r2SCAN+SOC run on RuIn3 [P42/mnm], holes (remark: The undoped crystal's own electrons and holes change the coefficient by 10 μV/K or more up to 10¹⁹ per cm³ at 600 K and up to 10²⁰ at 900 K, and the second set's often at heavier doping and lower temperature too. Those values hang on the gap, and on giving electrons and holes the same relaxation time. HSE06 gives these bands a gap of 0.56 eV) finished: Seebeck coefficient S at T = 300 K and doping concentration 1e+18 cm⁻³ = 502 uV/K, Seebeck coefficient S at T = 300 K and doping concentration 1e+19 cm⁻³ = 307 uV/K, Seebeck coefficient S at T = 300 K and doping concentration 1e+20 cm⁻³ = 135 uV/K, Seebeck coefficient S at T = 300 K and doping concentration 1e+21 cm⁻³ = 54 uV/K
r2SCAN+U run on FeAl₂O₄ (iron aluminate) [I4₁/amd] finished: frequency of the highest phonon mode = 803 cm⁻¹, highest LO phonon frequency at Γ = 801 cm⁻¹, first moment of the normalized phonon density of states = 440 cm⁻¹, first-moment Debye temperature = 843 K, largest phonon band gap = 0 cm⁻¹, zero-point energy = 81.8 meV/atom; vs observed: FeAl2O4 (spinel, Fd-3m): Debye temperature = 694.3 K (298 K, from elastic constants, ultrasonic pulse)